First-principles data

According to LC-ωPBE-D3(BJ)/SMD//B3LYP-D4, hydrolysis by water of the Si-Si bond of SiH3-SiH3 in aqueous solution (cluster model of silicon) (cluster-continuum, 1 added explicit waters, pure H2O, direct pathway without adduct intermediate) (remark: this method missed its lab check; the change with temperature is unreliable) has a log10 k (Eyring, per bond, k in s⁻¹, 80 °C, pure water) of -13.1 and a log10 k (Eyring, per bond, k in s⁻¹, 160 °C, pure water) of -9.4.
According to HSE06 hybrid DFT, Br on Sb's site in zinc-blende GaSb in F-43m (with the pure elements as reservoirs) (remark: an unsure finite-size correction; not checked against measurements) has an energy of defect formation with the Fermi level at the gap centre of 1.16 eV, a lowest-formation-energy charge state at midgap of 2 e, a defect formation energy ΔH_D,q (q = +2, E_F = E_V) of 0.28 eV and a defect formation energy ΔH_D,q (q = +1, E_F = E_V) of 0.85 eV.
According to RPBE//r2SCAN+rVV10, initially bare Cu2O(111), after adsorbing 7.3 HCl per nm² (1.24 nm² cell) (remark: a rebuilt layer, which a real surface needn't reach) has a change in vacuum level on surface modification, aligned to the potential in the slab interior of 0.29 eV.
At the PBEsol ΔSCF on r2SCAN+rVV10 geometries level, a Cl atom (bonded to Si, and to Hf of the surface; Cl-Si 2.37 Å, Cl-surface Hf 2.70 Å; one of 2 alike) of intact adsorbed Si2Cl6 on bare m-HfO2(-111) surface (0.76 nm⁻² coverage) (remark: not checked against measurements; at best metastable, as a reacted form is lower) shows a ΔBE(Cl 2p3/2) vs. Cl bonded to Si in Si2Cl6(g) of -2.69 eV.
At the r2SCAN meta-GGA level, Pca2₁ Hf0.5Zr0.5O2 with 6.25% Ca on cation sites, compensated by vacancies on 3.12% of O sites ((001) thin film, in-plane biaxial strain +2%, one Hf15Zr15Ca2O62 quasirandom supercell, homogeneous ferroelectric switching along the Pbcm path in which O²⁻ penetrates the cation planes) (remark: the same calculation in r2SCAN+rVV10 missed its lab check; real films switch at far lower fields) shows a forward intrinsic coercive field (maximum-slope estimate from the switching path) of 18.2 MV/cm and an intrinsic coercive field from the maximum slope of the switching path, backward of 18.2 MV/cm.
At the HSE06 hybrid DFT level, the N–Si complex (N_O–Si_La) in A-type La2O3 (charge -1, spin 1/2, on the O site with 4 La at a mean 2.39 Å, about C1 symmetry, nucleus: La with 7 O at 2.32 to 2.79 Å, 3.86 Å from the atom with the most spin) (remark: this charge is never the stable one; the cell is far too small for this state; the isotropic part lacks core polarization) shows a lanthanum-139 principal hyperfine constant closest to zero of 21.6 MHz, a principal ¹³⁹La hyperfine coupling of second-largest magnitude of 22.5 MHz and a largest-magnitude principal value of the ¹³⁹La hyperfine tensor of 22.9 MHz.
According to LAK on r2SCAN geometries, an O atom (bonded to 2 In, 1 Ga and 1 Zn; 3.14 Å from the defect) at interstitial H (charge -1; as a hydroxyl; nearest metals Zn at 2.4 Å, Zn at 2.5 Å, Ga at 2.9 Å, Ga at 3.2 Å and In at 3.3 Å) in a-InGaZnO (In:Ga:Zn = 3:1:2) (remark: such values missed their lab check; a learned potential made the glass; it may ionize in a larger cell; metals trap two of the electrons, and in HSE06 such forms are almost never as stable as charge +1; includes a lasting rearrangement of the glass) has a ¹⁷O quadrupole coupling constant (C_Q) of -2.28 MHz.
According to ωB97M-V/C-PCM//B3LYP-D4, F⁻-induced Mo–O bond scission in the MoO3 model cluster MoO2(OH)-OMoO2OH in water (4 additional explicit water molecules, 1 M etchant, pathway in which the metal first binds the incoming group) (remark: this method missed its lab check; includes the metal's uptake of water; the metal may hold too few waters; forms with a further bridge, which can be much lower, were left out) has a reactant-complex free energy at 25 °C, referenced to the free reactants of -66.2 kJ/mol, a Gibbs free energy difference ΔG at 25 °C of transition state 1 (Mo-F formation accompanied by H transfer) with respect to the sum of the isolated reactants of -39.6 kJ/mol, a Gibbs free energy change from the separated reactants to the bond-intact intermediate bearing a new non-water ligand on the metal center at 25 °C of -85.2 kJ/mol, a Gibbs free energy ΔG at 25 °C of the second transition state, in which the Mo–O bond breaks and H is transferred, referenced to infinitely separated reactants of -36.7 kJ/mol and a ΔG_PC relative to isolated reactants (T = 25 °C) of -70.8 kJ/mol.
According to transition-state theory with Eckart tunneling on ωB97M-V//ωB97X-D3(BJ), the gas-phase protolysis SiCl(CH3)(NH2)2 + NH3 → SiCl(NH2)3 + CH4 (remark: this method missed its lab check on rates) has a log10 rate constant (cm3 molecule-1 s-1, 100 °C, high-P limit) of -36.4, a log10 rate constant (cm3 molecule-1 s-1, 200 °C, high-P limit) of -32.0, a log10 rate constant (cm3 molecule-1 s-1, 300 °C, high-P limit) of -29.0 and a log10 rate constant (cm3 molecule-1 s-1, 400 °C, high-P limit) of -26.9.
According to r2SCAN meta-GGA, Ir substituting for C (Ir_C) in V2AlC in P63/mmc has a μ(Ir) of 0 μB, a trace of the relaxation volume tensor of 21.4 Å^3, a shortest Ir-V interatomic distance of 2.22 Å and a shortest Ir-Al interatomic distance of 2.68 Å.
According to r2SCAN+rVV10, Mn_4 cluster adsorbed on a freestanding MoS2 monolayer with a top-side S vacancy concentration of 1/16 (lowest-energy 2D structure, lying flat) (remark: its magnetic state differs between methods; the flat form isn't level) has a d_min(Mn-Mn) in the cluster of 2.51 Å, a nearest-neighbor distance to a surface S atom of 2.40 Å, a cluster net charge from Bader analysis of 2.03 e, a Hirshfeld net spin population N↑ − N↓ of the cluster of 0.4 μB and an E_adh (vs. isolated cluster at its as-adsorbed geometry, positive if bound) of 6.26 eV.
At the r2SCAN+rVV10 level, the band of the symmetric N-H stretch of weakly hydrogen-bonded NH2 bonded to N (mixed with the N-H stretch of NH bonded to Mo and N; one mode per cell) at the reacting site after the step O-MoCl4* + N2H4 → O-MoCl3(NHNH2)* + HCl (earlier: MoCl5 binds at O-H and loses Cl as HCl) on α-cristobalite SiO2(101) surface with 4.9 single silanol groups per nm² (cell area 1.6 nm²) (remark: the product may have lower forms) shows a mean length of the bonds involved in the stretch of 1.014 Å, a Cartesian force constant of the bonded pair projected onto the bond axis of 41.3 eV/Å², a proportion of the band due to the named motion of 77 % and a H-bond length d(H···O) of 2.31 Å.
According to HSE06 on r2SCAN geometries, an O atom (bonded to 3 Ga; 2.90 Å from the defect) at interstitial H (charge -1; as H on metal; nearest metals Ga at 1.6 Å, In at 2.0 Å, In at 3.3 Å, Ga at 3.4 Å and Ga at 3.5 Å) in amorphous oxide of In and Ga in the atomic ratio 1:5 (remark: such values missed their lab check; a learned potential made the glass; usually not the lowest form at this charge) has a ¹⁷O quadrupole coupling constant (C_Q) of 6.66 MHz.
At the G0W0@ωB97X-D3(BJ)//ωB97X-D3(BJ) level, gaseous IrMeCl3 (name: trichloro(methyl)iridium) (remark: not checked against measurements) shows a BE of occupied level 1 (levels counted from the highest, degeneracies grouped) of 9.4 eV, a BE of occupied level 2 (levels counted from the highest, degeneracies grouped) of 9.8 eV, a BE of occupied level 3 (levels counted from the highest, degeneracies grouped) of 10.1 eV, a BE of occupied level 4 (levels counted from the highest, degeneracies grouped) of 11.3 eV, a BE of occupied level 5 (levels counted from the highest, degeneracies grouped) of 11.6 eV and a BE of occupied level 6 (levels counted from the highest, degeneracies grouped) of 12.0 eV.
According to optB88-vdW//rev-vdW-DF2, the reaction Ru(PhEt)(chd)* + O* → Ru(cyclo[CH2CHCHCHCHCH])(PhEt)* + OH* on Ru(10-11) (PhEt: ethylbenzene, chd: 1,3-cyclohexadiene) (remark: this method puts whole depositions too far uphill; an adsorbed state has a lower form, perhaps behind a barrier; an adsorbate's ring lies on the surface, and has nearly left its metal) has a ΔE_r (each adsorbed species calculated separately) of -2.71 eV.
According to LDA on r2SCAN+rVV10 geometries, a freestanding (110)-oriented rutile SnO2 (P42/mnm) film 6 cation layers thick (unpassivated slab, 2×1 in-plane supercell, 1 Ge in place of Sn per 43 Å², dopants in the second cation plane) (remark: not checked against measurements) has a solution energy (taking up rutile GeO2 and giving off rutile SnO2) of 0.580 eV per Ge and a change in vacuum-level offset upon doping (face nearer the dopants minus far face) of 0.07 eV.
According to optB88-vdW//rev-vdW-DF2, adsorbed SiH3N(CH3)2 on the silicon-terminated (111) surface of CoSi2 already bearing 6.3 CH2CHCH2 per square nanometer (surface cell area 1.12 nm²) (remark: the same calculation in rev-vdW-DF2 missed its lab check on clean surfaces; the surface itself rearranges; the search may have missed a lower arrangement of the layer) has an adsorbate binding energy (negative = attractive) of -0.57 eV.
At the optB88-vdW//rev-vdW-DF2 level, the reaction Ir(EtCp)(cod)* → Ir(cod)* + (EtCp)* on Ir(111) precovered with 3.7 CO per nm² (1.61 nm² cell, cod: 1,5-cyclooctadiene) (remark: the same calculation in rev-vdW-DF2 missed its lab check on clean surfaces' barriers; the barrier may be too high, as the path starts above the reactants' lowest state; DFT didn't follow the whole path) shows an E_a from the adsorbed reactant of 1.18 eV.
According to HSE06 hybrid DFT, the Mn–S complex (Mn_Ga–S_N) in wurtzite GaN in P63mc (charge +1, spin 2, about Cs symmetry, nucleus: Ga with 4 N at 1.92 to 1.97 Å, 2.87 Å from the atom with the most spin, mean of 2 alike) (remark: the isotropic part lacks core polarization) has a ⁶⁹Ga principal hyperfine coupling constant (smallest in magnitude) of 10.7 MHz, an intermediate-magnitude principal value of the ⁶⁹Ga hyperfine tensor of 11.5 MHz and a gallium-69 hyperfine parameter along the principal axis of strongest coupling of 14.2 MHz.
At the PBEsol on rescaled r2SCAN geometries level, a free-standing 0.45 nm diameter [10-10] nanowire of TaSi2 in P6222 (9 atoms per repeat, as Ta3Si6) (remark: not checked against measurements; partly reconstructed from the ideal cut) shows a per-atom excess energy E_exc vs. bulk (0 K) of 1.919 eV/atom and an excess energy normalized by the nominal surface area at 0 K of 2.39 J/m^2.
According to TASK on r2SCAN+rVV10 geometries, a short-circuited Rh(001)/PbZr0.5Ti0.5O3(001)/Rh(001) capacitor with a tetragonal P4mm film (16 cation planes thick, ending in (Zr,Ti)O2 below and PbO above, ordered alloy, fcc Rh strained to fit the film, single domain) (remark: not checked against measurements; the electrode is strained by up to 6.0%; an interface reacted; such voltages were far off in lab checks, mostly with the wrong sign) has a built-in voltage V_bi (top minus bottom electron barrier, D = 0) of 0.05 V.
According to r2SCAN+rVV10, the band of the skeletal bend at C bonded to Mo and O (mixed with the skeletal bend at Mo bonded to three Al and five C; the 3rd highest in wavenumber of 4 such; 2 modes per cell) at the reacting site after the step Mo(CO)6 → Mo(CO)5* + CO* on bare Al(111) (1.1 nm² cell) (remark: not checked against measurements; the product may have lower forms) has an I_IR per cell (E ⊥ surface) of 0.0 km/mol.
At the r2SCAN+rVV10 level, a 4-layer stack of GaS in AbbA CaaC AccA CbbC stacking (sites lettered from the bottom, anions in capitals) (remark: not checked against measurements) shows a fraction of the CBM probability density in layer 1 from the bottom of 9 %, a fraction of the CBM probability density in layer 2 from the bottom of 41 %, a fraction of the CBM probability density in layer 3 from the bottom of 41 % and a fraction of the CBM probability density in layer 4 from the bottom of 9 %.
According to r2SCAN meta-GGA, Re substituting for Ti (Re_Ti) in rutile (TiO2) (total spin moment of 2 μB in the +1 charge state and 3 μB in the 0 charge state, with a metastable structure in the +1 charge state) (remark: depends on the cell's size; the host also self-traps holes; such values missed their lab check) has an emission bandwidth at 0 K for hole capture by a center of charge 0 of 0.44 eV.
At the r2SCAN+rVV10 level, the removal of one surface atom as CBr(g) on diamond(100)-(2×1), with one H on each dimer atom, after replacing 7.9 H per nm² by Br (1.01 nm² surface cell) (remark: not checked against measurements; an upper bound) shows a removal energy of the most easily removed site found, with surface species providing any ligands of 9.05 eV.
According to RPBE//r2SCAN+rVV10, the etch step (*Ge)2GeBr2 + HBr(g) → (*Ge)GeBr3 + *GeH (HBr breaking the Ge-Ge back bond; once the site has reacted with 1 HBr) on (2×1) Ge(100) with one bromine atom chemisorbed on each atom of the surface dimers (1.28 nm² surface cell) (remark: r2SCAN+rVV10 missed its lab check on barriers; a higher saddle may lie on the way; includes the strain of a crowded layer) has an energy barrier from the adsorbed reactants to the transition state of 1.97 eV, an E(TS) − E(separated reactants) of 2.03 eV, a reverse barrier of 1.32 eV and a largest energy rise from any state to a later one on the reaction profile (overall barrier) of 2.03 eV.
At the r2SCAN+rVV10 level, a polar o-phase (Pca21) ZrO2 (100) film with 6 layers of metal ions and vacuum on both sides (polar axis c, 1×2 cell, bare, 1 La for Zr and 1 F for O per 51 Å² cell, dopants in the outermost cation layer) (remark: not checked against measurements; the doped film is only metastable) shows an average effective coordination number of La of 3.9, an average La bond length of 2.304 Å, an average q_Bader(La) of 2.19 e, an average number of cations bonded to F of 2, an average F bond length of 2.290 Å and an average q_Bader(F) of -0.80 e.
At the DD-RSH-CAM level, Sc substituting for Ga (Sc_Ga) in Ga3AlP4 in P-43m (chemically ordered alloy) shows a distance between Sc and its nearest neighbor P in the 0 charge state of 2.49 Å and an off-center distance of the Sc dopant, charge state 0 of 0.02 Å.
At the rev-vdW-DF2 level, solid Y(hmds)(C10H9)2 (C10H9 has SMILES Cc1cc2cccc[c-]2c1) (hypothetical molecular crystal, P21/c, primitive cell containing 4 f.u., structure prototype: the Gd analog) shows an average Y–N bond length of 2.213 Å, an average Y–C bond length of 2.678 Å, a closest intermolecular H···H contact of 2.04 Å, a min. intermol. C-H dist. of 2.80 Å and a closest intermolecular C···C contact of 3.42 Å.
According to r2SCAN (VASP), Na in an interstitial site at the intrinsic (111) stacking fault in AlN in F-43m (charge state +1) has a QTAIM charge of Na at the energetically most favorable site in the fault of 0.7 e, a closest sodium–nitrogen contact at the energetically preferred site inside the fault of 2.089 Å, a Q_Bader(Na), far from the fault of 0.7 e and a shortest nearest-neighbour distance d(Na–Al) at a site remote from the fault of 2.125 Å.
According to BEEF-vdW on rev-vdW-DF2 geometries, an ordered monolayer of the thiol C6H6S (R-SH → RS* + H*, R = phenyl, H* on a surface anion) on clean (001) surface of monoclinic ZrO2 (Γ = 2.48 molecules nm⁻², 2/cell) (remark: this kind of calculation missed its lab check; such changes were mostly too negative; the surface may rebuild to a lower form) has a Φ_coated − Φ_uncoated (step in E_vac at zero band bending) of -0.67 eV.
At the DD-PBE0 on HSE06 geometries level, Au substituting for Al (Au_Al) in α-Al2O3 in R-3c (charge +1, spin 1/2, about C1 symmetry, nucleus: O with 3 Al at 1.86 to 2.00 Å and 1 Au at 1.97 Å, 1.97 Å from the atom with the most spin) shows an isotropic ¹⁷O hyperfine constant A_iso of -10.5 MHz, an axial component of the ¹⁷O hyperfine tensor, (A∥ − A_iso)/2 of -4.85 MHz, a ¹⁷O quadrupole coupling constant of -7.80 MHz and a Voronoi atomic spin population ρ of 0.022 electrons.